At the PBEsol level, monoclinic YScN2 (C2/m, monoclinic) (biaxially strained by +3% in the (001) plane) shows a strain energy of 26.88 meV/atom and an average of the two in-plane principal stresses (tension taken as positive) of 10.72 GPa.
According to LDA, Ga2PAs (P3m1) (+3% biaxial strain in the (0001) plane) has a strain energy of 21.20 meV/atom and an average of the two in-plane principal stresses (tension taken as positive) of 5.119 GPa.
According to PBEsol, trigonal Zn3S2Se (P3m1, trigonal) (biaxially strained by -3% in the (0001) plane) has a strain energy of 18.72 meV/atom and an average of the two in-plane principal stresses (tension taken as positive) of -4.834 GPa.
According to PBE, rutile germania (biaxially strained by +2.25% in the (001) plane) has a strain energy of 8.032 meV/atom and an average of the two in-plane principal stresses (tension taken as positive) of 5.926 GPa.
At the PET-OMAD-S (machine-learned potential) level, Ga2CS (P3m1) (+1% biaxial strain in the (0001) plane) shows a strain energy of 2.493 meV/atom and an average of the two in-plane principal stresses (tension taken as positive) of 2.478 GPa.
At the SevenNet-0+D3(BJ) (machine-learned potential) level, 4H-silicon carbide ([11-20], [1-100] shear strain component = +3.6%) shows a strain energy of 5.033 meV/atom and a σ_shear of 4.375 GPa.
At the PET-OMat-S (machine-learned potential) level, trigonal PbSiC2 (P3m1, trigonal) (-3% (0001) biaxial strain, out-of-plane dimension fixed) shows a strain energy of 28.10 meV/atom and an average of the two in-plane principal stresses (tension taken as positive) of -10.85 GPa.
According to MACE-MPA-0 (machine-learned potential), tetragonal ordered Sc0.5In0.5N (P4/mmm, tetragonal) ([100], [001] shear strain component = +1.12%) has a strain energy of 0.575 meV/atom and a σ_shear of 1.341 GPa.
According to rigid-ion Morse (force field), rock salt zinc oxide ([110], [001] shear strain component = +4.5%) has a strain energy of 7.072 meV/atom and a σ_shear of 5.566 GPa.
According to rigid-ion Morse (force field), monoclinic ordered Mg0.5Zn0.5O (C2/m, monoclinic) (+1% axial strain in the [001] direction) has a strain energy of 0.770 meV/atom and a uniaxial normal stress (compression negative) of 2.645 GPa.
According to PBE+D3(BJ), trigonal ordered Cd0.5Zn0.5S (P3m1, trigonal) (-1.2% axial strain in the [1-100] direction) has a strain energy of 0.623 meV/atom and a uniaxial normal stress (compression negative) of -0.662 GPa.
According to EAM (force field), monoclinic Ti2W2Cu (Cm, monoclinic) (+1% axial strain in the [010] direction) (remark: doubtful: it relaxed to a cell whose proportions differ from the given one's by over 8%) has a strain energy of 0.851 meV/atom and a uniaxial normal stress (compression negative) of 1.732 GPa.
According to MACE-MPA-0 (machine-learned potential), tetragonal LaLuAl2O6 (I-42m, tetragonal) ([110] axis strained by +2%, remaining dimensions unchanged) has a strain energy of 3.787 meV/atom and a uniaxial normal stress (compression negative) of 5.572 GPa.
At the PBEsol level, monoclinic ordered Sn0.5Si0.5O2 (Pc, monoclinic) (+2% (001) biaxial strain, out-of-plane dimension fixed) shows a strain energy of 3.127 meV/atom and an average of the two in-plane principal stresses (tension taken as positive) of 1.589 GPa.
According to PET-OMat-S (machine-learned potential), monoclinic Li6Hf2O7 (C2/c, monoclinic) (+3% (001) biaxial strain, out-of-plane dimension fixed) has a strain energy of 16.00 meV/atom and an average of the two in-plane principal stresses (tension taken as positive) of 7.675 GPa.
At the PBEsol level, In2TeS (Fmmm) (+1.6% uniaxial strain along [001], other dimensions held) shows a strain energy of 0.508 meV/atom and a uniaxial normal stress (compression negative) of 0.590 GPa.
At the PBE level, Ba2ZrTiO6 (P4/mmm) (-2.4% biaxial strain in the (110) plane, other dimensions held) (remark: doubtful) shows a strain energy of 21.29 meV/atom.
According to PET-OMAD-S (machine-learned potential), tetragonal ordered Sc0.5Ga0.5N (P4/mmm, tetragonal) (-1.6% axial strain in the [100] direction) has a strain energy of 3.504 meV/atom and a uniaxial normal stress (compression negative) of -6.911 GPa.
According to r²SCAN, trigonal ScInAl2N4 (P3m1, trigonal) (biaxially strained by -3% in the (10-10) plane) has a strain energy of 21.58 meV/atom and an average of the two in-plane principal stresses (tension taken as positive) of -9.165 GPa.
At the PET-OMAD-S (machine-learned potential) level, tetragonal InHF2 (P4/mmm, tetragonal) (biaxially strained by -1.5% in the (001) plane) shows a strain energy of 6.089 meV/atom and an average of the two in-plane principal stresses (tension taken as positive) of -4.118 GPa.
According to PBEsol, LiMnSeTe (Cm) (+3% uniaxial strain along [100], other dimensions held) (remark: doubtful) has a strain energy of 4.116 meV/atom.
According to PBEsol, rhombohedral ordered Sn0.25Ge0.125Si0.625 (R3m, rhombohedral) (+2% (100) biaxial strain, out-of-plane dimension fixed) has a strain energy of 9.914 meV/atom and an average of the two in-plane principal stresses (tension taken as positive) of 3.228 GPa.
According to PET-OMAD-S (machine-learned potential), trigonal ordered Cd0.25Zn0.75S (P3m1, trigonal) (biaxially strained by +2% in the (0001) plane) has a strain energy of 6.528 meV/atom and an average of the two in-plane principal stresses (tension taken as positive) of 2.489 GPa.
At the MACE-MPA-0 (machine-learned potential) level, orthorhombic Sr2Hf2SiCl5 (Immm, orthorhombic) (+1% (010) biaxial strain, out-of-plane dimension fixed) shows a strain energy of 1.508 meV/atom and an average of the two in-plane principal stresses (tension taken as positive) of 0.958 GPa.
According to PBEsol, In2AlGaO6 (Cm) (-0.75% biaxial strain in the (001) plane) has a strain energy of 1.425 meV/atom and an average of the two in-plane principal stresses (tension taken as positive) of -2.218 GPa.
According to PBE, orthorhombic TiSi2O6 (C222, orthorhombic) (-0.8% axial strain in the [010] direction) has a strain energy of 0.297 meV/atom and a uniaxial normal stress (compression negative) of -0.630 GPa.
At the PET-OMat-S (machine-learned potential) level, monoclinic RuNiGe2 (P2_1, monoclinic) (biaxially strained by -1.6% in the (010) plane) shows a strain energy of 4.224 meV/atom and an average of the two in-plane principal stresses (tension taken as positive) of -3.041 GPa.
At the PBEsol level, monoclinic TiGe2O6 (C2, monoclinic) (+3% axial strain in the [001] direction) shows a strain energy of 1.821 meV/atom and a uniaxial normal stress (compression negative) of 1.533 GPa.
At the PET-OMat-S (machine-learned potential) level, monoclinic In5AlAs6 (Cm, monoclinic) (+1.5% axial strain in the [100] direction) shows a strain energy of 1.668 meV/atom and a uniaxial normal stress (compression negative) of 1.198 GPa.
At the PET-MAD-S 1.6 (machine-learned potential) level, orthorhombic SrTiO3 (STO) (Amm2, orthorhombic) ([100] axis strained by +1.6%, remaining dimensions unchanged) shows a strain energy of 2.924 meV/atom and a uniaxial normal stress (compression negative) of 4.787 GPa.
At the rigid-ion Morse (force field) level, orthorhombic BaCaTi2O6 (Pmm2, orthorhombic) (+1.5% axial strain in the [010] direction) (remark: doubtful) shows a strain energy of 1.313 meV/atom and a uniaxial normal stress (compression negative) of 2.248 GPa.
According to PET-OMAD-S (machine-learned potential), orthorhombic K2CuAs (Cmcm, orthorhombic) (biaxially strained by -2.25% in the (001) plane) has a strain energy of 3.682 meV/atom and an average of the two in-plane principal stresses (tension taken as positive) of -0.990 GPa.